Computed values

ScAuCuGa (F-43m, No. 216) by DFT (PBEsol) → average DOS within approximately ±0.2 eV of the Fermi level 0.371 states/eV per atom, average vF 6.329 10⁵ m/s, isotropic shear modulus μ (Hill approximation) 19.50 GPa, Young's modulus E in the Hill approximation 55.58 GPa, single-crystal elastic constant C11 132.0 GPa, single-crystal elastic constant C12 119.1 GPa
Co4Pt2Cu(11-20) slab (R-3m, No. 166), 3.9 Å film by DFT (r2SCAN) → average DOS within approximately ±0.2 eV of the Fermi level 0.894 states/eV per atom, spin polarisation in the vicinity of the Fermi level -49.57 %, highest spin moment of any atom 2.099 μ_B
Mg2CuAl(110) slab (P4mm, No. 99), 4.2 Å film by DFT (r2SCAN) → average DOS within approximately ±0.2 eV of the Fermi level 0.422 states/eV per atom
Pt3Ge2Si2(001) slab (C2/m, No. 12), 10.0 Å film by DFT (PBEsol) → average DOS within approximately ±0.2 eV of the Fermi level 0.401 states/eV per atom
RuCo3Cu (R3m, No. 160) by BEEF-vdW → average DOS within approximately ±0.2 eV of the Fermi level 1.123 states/eV per atom, spin polarisation in the vicinity of the Fermi level -35.35 %, highest spin moment of any atom 1.687 μ_B
LuNi (Pnma), (010) surface, 4.0 Å film by r²SCAN+rVV10 → average DOS within approximately ±0.2 eV of the Fermi level 0.466 states/eV per atom
HfTiGe (P-62m), (10-10) surface, 18.2 Å film by DFT (r2SCAN) → average DOS within approximately ±0.2 eV of the Fermi level 0.725 states/eV per atom
U2Ru2Sn (P4/mbm), (100) surface, 3.7 Å film by PBEsol+SOC → average DOS within approximately ±0.2 eV of the Fermi level 3.089 states/eV per atom
BaAuGa2(001) slab (Cmcm, No. 63), 7.2 Å film by WC → average DOS within approximately ±0.2 eV of the Fermi level 0.534 states/eV per atom
Ca3Mg4Y2 (P-3m1, No. 164) by r²SCAN+SOC → average DOS within approximately ±0.2 eV of the Fermi level 0.872 states/eV per atom
TiTa4Mo5 (P4/mmm), (110) surface, 6.8 Å film by HISS (remark: doubtful) → average DOS within approximately ±0.2 eV of the Fermi level 0.645 states/eV per atom
Hf3Pt2NiAl3(10-10) slab (P-62m, No. 189), 12.2 Å film by hybrid DFT (HSE06) (remark: doubtful) → average DOS within approximately ±0.2 eV of the Fermi level 0.391 states/eV per atom
Ti2PtCuAl2(11-20) slab (P-6m2, No. 187), 4.3 Å film by r²SCAN+SOC → average DOS within approximately ±0.2 eV of the Fermi level 1.280 states/eV per atom
TaPt2S3Se3 (Cm, No. 8), 2D sheet, 1 layer by rVV10 → average DOS within approximately ±0.2 eV of the Fermi level 0.455 states/eV per atom
CaY3, (0001) slab, about 11 Å thick ({0001} on the underlying hexagonal axes), with Mg for the outermost Ca by SG4 → average DOS within approximately ±0.2 eV of the Fermi level 2.408 states/eV per atom
TaCu2Al (P4/mmm), (110) surface, 8.1 Å film by hybrid DFT (HSE06) (remark: doubtful) → average DOS within approximately ±0.2 eV of the Fermi level 0.377 states/eV per atom
WP4(001) slab (C2/c, No. 15), 5.4 Å film by hybrid DFT (HSE06) → average DOS within approximately ±0.2 eV of the Fermi level 0.365 states/eV per atom
Ti4Nb4Zn (I4/mmm), (100) surface, 18.7 Å film by DFT (r2SCAN) → average DOS within approximately ±0.2 eV of the Fermi level 1.208 states/eV per atom
TiMo8(110) slab (I4/mmm, No. 139), 13.3 Å film by hybrid DFT (HSE06) (remark: doubtful) → average DOS within approximately ±0.2 eV of the Fermi level 0.543 states/eV per atom
ZrTaSn2Se8 (P2/m, No. 10), 2D sheet, 1 layer by rVV10 → average DOS within approximately ±0.2 eV of the Fermi level 0.241 states/eV per atom
Zr4CrZn3(110) slab (P4/mmm, No. 123), 11.6 Å film by HISS → average DOS within approximately ±0.2 eV of the Fermi level 0.284 states/eV per atom, spin polarisation in the vicinity of the Fermi level -36.66 %, highest spin moment of any atom 3.735 μ_B
BaRuIrAs2 (I-4m2, No. 119) by DFT (PBEsol) → average DOS within approximately ±0.2 eV of the Fermi level 0.475 states/eV per atom, isotropic shear modulus μ (Hill approximation) 46.48 GPa, Young's modulus E in the Hill approximation 119.2 GPa, single-crystal elastic constant C11 193.7 GPa, single-crystal elastic constant C12 73.41 GPa, single-crystal elastic constant C13 56.84 GPa
SnCoGe(110) slab (F-43m, No. 216), 6.2 Å film by DFT (LDA) (remark: doubtful: the k-mesh, or the interpolation on it, may be too coarse) → average DOS within approximately ±0.2 eV of the Fermi level 0.755 states/eV per atom
Co3NiCu2(11-20) slab (P-6m2, No. 187), 7.4 Å film by DFT (PBEsol) → average DOS within approximately ±0.2 eV of the Fermi level 1.004 states/eV per atom, spin polarisation in the vicinity of the Fermi level -61.21 %, highest spin moment of any atom 1.906 μ_B
Sc4ZrRh5(101) slab (P4/mmm, No. 123), 12.4 Å film by hybrid DFT (HSE06) → average DOS within approximately ±0.2 eV of the Fermi level 0.456 states/eV per atom
La5AuSn2(100) slab (Pbam, No. 55), 12.1 Å film by WC → average DOS within approximately ±0.2 eV of the Fermi level 1.042 states/eV per atom
HfNbPd, (100) film, about 8 Å thick (on the ordered crystal's own axes), with Ni for the outermost Pd by hybrid DFT (HSE06) → average DOS within approximately ±0.2 eV of the Fermi level 0.677 states/eV per atom
RuPtNiAl3 (P4mm, No. 99) by DFT (r2SCAN) → average DOS within approximately ±0.2 eV of the Fermi level 0.272 states/eV per atom
Ir4CoAl5(101) slab (P4/mmm, No. 123), 11.6 Å film by DFT (r2SCAN) → average DOS within approximately ±0.2 eV of the Fermi level 0.305 states/eV per atom, spin polarisation in the vicinity of the Fermi level -11.84 %, highest spin moment of any atom 0.851 μ_B
Mg3Au2Ag2 (R-3m), (0001) surface, 6.7 Å film by HISS → average DOS within approximately ±0.2 eV of the Fermi level 0.291 states/eV per atom
HfZr4Ag(110) slab (P4/mmm, No. 123), 4.4 Å film by hybrid DFT (HSE06) → average DOS within approximately ±0.2 eV of the Fermi level 0.868 states/eV per atom
Ir2PdSn4 (R-3m) by vdW-DF → average DOS within approximately ±0.2 eV of the Fermi level 0.438 states/eV per atom